First-principles data

Q: What does r²SCAN give for KCuCl2 (space group R-3m) (+2% biaxial strain in the (0001) plane)?
A: The strain normal to the (0001) plane is -1.600 %.

Task: estimate the r²SCAN result for Ge₂Si (space group P3m1) (biaxially strained by -2.25% in the (0001) plane).
Answer: strain normal to the (0001) plane 0.799 %

Q: What does r2SCAN+D3(BJ) give for HfSn2Te6 (space group P-3m1) (+1% biaxial strain in the (0001) plane)?
A: The strain normal to the (0001) plane is -1.184 %.

Task: estimate the r²SCAN result for ordered Ge₀.₆Si₀.₄ (space group R3̄m) (biaxially strained by +4.5% in the (0001) plane).
Answer: strain normal to the (0001) plane -1.432 %

Q: What does r²SCAN give for HfScYMgO₆ (space group R3) (biaxially strained by -2.4% in the (0001) plane)?
A: The strain normal to the (0001) plane is 1.980 %.

Q: What does r²SCAN give for GaIn₄P₂Sb₃ (space group R3m) (biaxially strained by -2% in the (0001) plane)?
A: The strain normal to the (0001) plane is 1.122 %.

Q: What does r²SCAN give for CdZn4Te5 (space group P3m1) (+1% biaxial strain in the (0001) plane)?
A: The strain normal to the (0001) plane is -0.539 %.

Task: estimate the r²SCAN result for CuLuSi (space group P6₃mc) (biaxially strained by +1% in the (0001) plane).
Answer: strain normal to the (0001) plane -1.492 %

Task: estimate the HSE06 result for RbAlPH (space group P63mc) (-3% biaxial strain in the (0001) plane).
Answer: strain normal to the (0001) plane 2.064 %

Task: estimate the r²SCAN result for Al₆N₅P (space group P31m) (biaxially strained by +1.2% in the (0001) plane).
Answer: strain normal to the (0001) plane -0.657 %

Task: estimate the HSE06 result for ordered CdS₀.₄Se₀.₆ (space group R3m) (biaxially strained by +1% in the (0001) plane).
Answer: strain normal to the (0001) plane -0.825 %

Task: estimate the r²SCAN result for Mg2SSe (space group R-3m) (+1% biaxial strain in the (0001) plane).
Answer: strain normal to the (0001) plane -0.509 %

Task: estimate the HSE06 result for Ga₃InP₃As (space group R3m) (biaxially strained by -0.5% in the (0001) plane).
Answer: strain normal to the (0001) plane 0.229 %

Q: What does r²SCAN give for CdCN₂ (space group R3̄m) (biaxially strained by -0.5% in the (0001) plane)?
A: The strain normal to the (0001) plane is 0.294 %.

Task: estimate the r²SCAN result for AgF (space group P6₃/mmc) (biaxially strained by -2.4% in the (0001) plane).
Answer: strain normal to the (0001) plane 2.457 %

Q: What does r²SCAN give for ScInAlN3 (space group P3m1) (+1% biaxial strain in the (0001) plane)?
A: The strain normal to the (0001) plane is -0.412 %.